r²SCAN+rVV10 gives the band of the rock of SiH3 bonded to Ge (2 modes per cell) at the reacting site after the step SiH3CH3(g) → SiH3* + CH3* (at the two atoms of one dimer (bare Ge and bare Ge)) on otherwise H-covered Si(001)-2×1 (2.4 nm² cell) (remark: the product may have lower forms) an intensity-weighted mean harmonic frequency of 508 cm^-1 and a harmonic band position after H → D exchange of 380 cm^-1.